DFT results

Bi2O2Se (bismuth oxyselenide) (#139), (001) plane strained biaxially by +1.5% by DFT-PBEsol → energy relative to the unstrained structure 4.794 meV atom⁻¹, half-trace of the in-plane stress tensor (compression negative) 2.912 GPa